{"compound": "C₈H₁₀CuN₈O₆", "space_group": "P1̄, triclinic", "method": "r2SCAN+rVV10 shifted to the HSE06 gap", "589 nm refractive index along an indicatrix axis inclined at 50° to a": 1.65, "n at 589 nm along the indicatrix axis 22° from the crystallographic c axis": 1.79, "real part of the refractive index at 589 nm with the electric field 30° off the b axis": 1.92}
{"compound": "NaCr₂RhO₈", "space_group": "C2/m, monoclinic", "method": "r2SCAN shifted to the HSE06 gap", "n at 589 nm along the indicatrix axis 11° from the crystallographic c axis": 2.50, "refractive index nb at 589 nm": 2.83, "589 nm refractive index along an indicatrix axis inclined at 12° to a": 3.10}
{"compound": "PbZrO3", "space_group": "Pnma", "method": "r2SCAN shifted to the HSE06 gap", "index of refraction for a-polarized light (589 nm)": 2.45, "refractive index nb at 589 nm": 2.47, "refractive index for 589 nm light polarised parallel to the c-axis": 2.47, "experiment": "PbZrO3 (Pbam): refractive index 2.18 (at 589 nm, middle principal value), refractive index 2.16 (at 589 nm, least principal value)"}
{"compound": "Na3InF6", "space_group": "R-3", "method": "r2SCAN shifted to the HSE06 gap", "refractive index for 589 nm light polarised normal to the c axis": 1.37, "refractive index for 589 nm light polarised parallel to the c-axis": 1.39}
{"compound": "AmReH₉", "space_group": "P6₃/mmc, hexagonal", "method": "r2SCAN shifted to the HSE06 gap", "refractive index for 589 nm light polarised normal to the c axis": 2.42, "refractive index for 589 nm light polarised parallel to the c-axis": 1.70}
{"compound": "K₂Ac₂US₆", "space_group": "C2/m, monoclinic", "method": "r2SCAN+rVV10 shifted to the HSE06 gap", "refractive index at 589 nm normal to the ab plane": 1.94, "index of refraction for a-polarized light (589 nm)": 2.11, "refractive index nb at 589 nm": 2.11}
{"compound": "PdS2Cl6", "space_group": "P-1", "method": "r2SCAN+rVV10 shifted to the HSE06 gap", "589 nm refractive index along an indicatrix axis inclined at 11° to a": 1.99, "real part of the refractive index at 589 nm with the electric field 13° off the b axis": 2.35, "n at 589 nm along the indicatrix axis 26° from the crystallographic c axis": 2.37}
{"compound": "Ca₂ZnFeSi₄O₁₂", "space_group": "C2, monoclinic", "method": "r2SCAN+U shifted to the HSE06 gap", "n at 589 nm along the indicatrix axis 34° from the crystallographic c axis": 1.74, "refractive index nb at 589 nm": 1.75, "589 nm refractive index along an indicatrix axis inclined at 50° to a": 1.77}
{"compound": "KMn2VCl8", "space_group": "C2/m", "method": "r2SCAN+U+rVV10 shifted to the HSE06 gap", "n at 589 nm along the indicatrix axis 38° from the crystallographic c axis": 1.83, "real part of the refractive index at 589 nm with the electric field 39° off the b axis": 1.87, "589 nm refractive index along an indicatrix axis inclined at 28° to a": 1.89}
{"compound": "ordered KSe₀.₅S₂.₅", "space_group": "P1, triclinic", "method": "r2SCAN+rVV10 shifted to the HSE06 gap", "real part of the refractive index at 589 nm with the electric field 42° off the b axis": 2.26, "n at 589 nm along the indicatrix axis 27° from the crystallographic c axis": 2.55, "real part of the refractive index at 589 nm with the electric field 63° off the b axis": 2.80}
{"compound": "TlPdF₆", "space_group": "P1̄, triclinic", "method": "r2SCAN shifted to the HSE06 gap", "real part of the refractive index at 589 nm with the electric field 17° off the b axis": 1.86, "589 nm refractive index along an indicatrix axis inclined at 38° to a": 1.89, "n at 589 nm along the indicatrix axis 24° from the crystallographic c axis": 2.06}
{"compound": "Sr₂TiVO₆", "space_group": "C2/m, monoclinic", "method": "r2SCAN+U shifted to the HSE06 gap", "refractive index at 589 nm normal to the ab plane": 2.47, "refractive index nb at 589 nm": 2.51, "index of refraction for a-polarized light (589 nm)": 2.69}
{"compound": "Ca2NbO3N", "space_group": "Cmc21", "method": "r2SCAN shifted to the HSE06 gap", "index of refraction for a-polarized light (589 nm)": 2.06, "refractive index nb at 589 nm": 2.23, "refractive index for 589 nm light polarised parallel to the c-axis": 2.21}
{"compound": "Li₄ScOsO₆", "space_group": "C2, monoclinic", "method": "r2SCAN shifted to the HSE06 gap", "refractive index at 589 nm normal to the ab plane": 2.09, "index of refraction for a-polarized light (589 nm)": 2.17, "refractive index nb at 589 nm": 2.18}
{"compound": "paramontroseite VO₂", "method": "r2SCAN+U shifted to the HSE06 gap", "index of refraction for a-polarized light (589 nm)": 2.85, "refractive index nb at 589 nm": 2.55, "refractive index for 589 nm light polarised parallel to the c-axis": 2.32, "experiment": "VO2 (P21/c): refractive index 2.51 (at 630 nm)"}
{"compound": "Ba₂BeH₆", "space_group": "P3̄m1, trigonal", "method": "r2SCAN shifted to the HSE06 gap", "refractive index for 589 nm light polarised normal to the c axis": 2.35, "refractive index for 589 nm light polarised parallel to the c-axis": 2.28}
{"compound": "CoSnS", "space_group": "P21/c", "method": "r2SCAN shifted to the HSE06 gap", "refractive index at 589 nm normal to the bc plane": 4.34, "refractive index nb at 589 nm": 4.24, "refractive index for 589 nm light polarised parallel to the c-axis": 4.44}
{"compound": "Sr₂TbRuO₆", "space_group": "P2₁/c, monoclinic", "method": "r2SCAN shifted to the HSE06 gap", "589 nm refractive index along an indicatrix axis inclined at 13° to a": 2.33, "refractive index nb at 589 nm": 2.33, "n at 589 nm along the indicatrix axis 22° from the crystallographic c axis": 2.37}
{"compound": "C₄₀H₂₄N₆O₈Zn₂", "space_group": "P1̄, triclinic", "method": "r2SCAN+rVV10 shifted to the HSE06 gap", "589 nm refractive index along an indicatrix axis inclined at 27° to a": 1.63, "n at 589 nm along the indicatrix axis 19° from the crystallographic c axis": 2.06, "real part of the refractive index at 589 nm with the electric field 36° off the b axis": 2.17}
{"compound": "SrCa₇Mn₅Ti₃O₂₄", "space_group": "Cm, monoclinic", "method": "r2SCAN+U shifted to the HSE06 gap", "refractive index nb at 589 nm": 2.67, "index of refraction at 589 nm approximately perpendicular to the bc-plane": 2.69, "n at 589 nm along the indicatrix axis 9° from the crystallographic c axis": 2.70}
{"compound": "C₁₇H₁₄CuN₅S", "space_group": "P1̄, triclinic", "method": "r2SCAN+rVV10 shifted to the HSE06 gap", "589 nm refractive index along an indicatrix axis inclined at 31° to a": 1.78, "n at 589 nm along the indicatrix axis 23° from the crystallographic c axis": 1.90, "real part of the refractive index at 589 nm with the electric field 57° off the b axis": 1.99}
{"compound": "BaErF₅", "space_group": "C2/c, monoclinic", "method": "r2SCAN shifted to the HSE06 gap", "589 nm refractive index along an indicatrix axis inclined at 37° to a": 1.54, "n at 589 nm along the indicatrix axis 40° from the crystallographic c axis": 1.56, "refractive index nb at 589 nm": 1.56}
{"compound": "NaSmTe₂", "space_group": "R3̄m, rhombohedral", "method": "r2SCAN+rVV10 shifted to the HSE06 gap", "refractive index for 589 nm light polarised normal to the c axis": 3.08, "refractive index for 589 nm light polarised parallel to the c-axis": 2.77}
{"compound": "CoGa₂TeO₆", "space_group": "C2/c, monoclinic", "method": "r2SCAN+U shifted to the HSE06 gap", "refractive index nb at 589 nm": 2.05, "589 nm refractive index along an indicatrix axis inclined at 23° to a": 2.11, "n at 589 nm along the indicatrix axis 10° from the crystallographic c axis": 2.16}